Calculated properties

GGA-PBE gives LaCu₂SbS₄ (P2₁) a magnetic moment per atom of 0.00 μ_B/atom. HSEsol predicts that Tl₃TaS₄ (P-43m) has a magnetic moment per atom of 0.00 μ_B/atom. GGA-PBE predicts that Y₂Hf₅O₁₃ (C2) has a magnetic moment per atom of 0.00 μ_B/atom. r²SCAN gives Mn₄FePt₅ (P4/mmm) a magnetic moment per atom of 0.00 μ_B/atom.